First-principles data

Q: What does r²SCANh give for Cu16In8Al8GeS31 (P1)?
A: The theoretical band-gap energy (incl. SOC) is 0.77 eV, the mass per unit volume is 4.19 g/cc and the energy above the lowest-energy combination of other phases is 39 meV atom⁻¹.

Q: What does r²SCANh give for Sr12PbBi5PtSc5O36 (P1)?
A: The theoretical band-gap energy (incl. SOC) is 1.70 eV and the energy above the lowest-energy combination of other phases is 3 meV atom⁻¹.

Task: estimate the DFT-HSE06 result for Li31Zr16N31 (P3m1).
Answer: theoretical band-gap energy (incl. SOC) 1.53 eV

Q: What does DFT-HSE06 give for AgTh2Nb3O12 (C2/c)?
A: The theoretical band-gap energy (incl. SOC) is 4.25 eV.